Simulation summary

- Rh2Ga9 (space group P2_1/c): DFT (r2SCAN) maximum ρλ over the transport axes 39.5 ×10⁻¹⁶ Ω m²
- Y4W2Zn3C3 (space group C2/c): DFT (r2SCAN) plasma energy ħω_p 1.68 eV, rms band velocity at the Fermi level 2.04 ×10⁵ m/s, product of resistivity and mean free path 38.5 ×10⁻¹⁶ Ω m², lowest plasma frequency ω_p 1.41 eV, highest plasma frequency ω_p in any direction 1.99 eV, ρλ along the most favorable axis 28.1 ×10⁻¹⁶ Ω m²
- Ba2InNbO6 (barium indium niobate) (space group P4/mmm): DFT (r2SCAN) Nb 4d electron count per atom (filled states) 2.6, barycentre of the filled part of the Nb 4d band referenced to the valence band edge E_v -4.81 eV, O 2p electron count per atom (filled states) 5.1, barycentre of the filled part of the O 2p band referenced to the valence band edge E_v -2.95 eV
- Li2Sr4Si4ON8 (space group P4/mnc): r2SCAN + spin-orbit coupling VB spin splitting 0.00 meV, coefficient α of the SOC-induced valence-band spin splitting 0.00 eV Å, conduction-band spin splitting Δ_c 0.00 meV, SOC-induced spin-splitting parameter α (conduction band) 0.00 eV Å
- In(SeH)Se (space group Cc): r2SCAN+rVV10 shifted to the HSE06 gap theoretical onset energy in excess of the band gap E_g 0.67 eV, direct absorption onset at α = 10 μm⁻¹ 3.27 eV, direct contribution to the absorption coefficient at 589 nm 0.86 per μm, photovoltaic efficiency limit of a 0.5 μm film from direct optical transitions 16.5 %
- MgHfIn2 (space group P4/mmm): DFT (r2SCAN) volume per atom 21.8 Å³ per atom
- Zr3CuC (space group Cmcm): DFT (r2SCAN) interband contribution to ε_2 at 3 eV 11, interband contribution to ε_2 at 5 eV 9.4
- Ca4MgTa3N8 (space group R-3m): DFT (r2SCAN) first-neighbor distance r(Ta–N) 2.13 Å, first-neighbor distance r(Mg–N) 2.24 Å, first-neighbor distance r(Ca–N) 2.38 Å